1. rhombohedral FeF3 [R-3c], (10-14)-oriented surface, top layer F, then FeF, from the bulk band edges: r²SCAN+U electron affinity 7.13 eV
2. LiTiF5 [C2/c], lithium self-interstitial, defect formation energy minimized over growth conditions: r²SCAN with HSE06 band edges (remark: further charges may be stable; Its formation energy is below zero at every Fermi level, so either the crystal takes up this defect in bulk, or a competing phase that would limit it isn't listed) charge-state +1 formation energy (EF at the VB maximum) -4.63 eV, charge-state 0 formation energy (EF at the VB maximum) -0.21 eV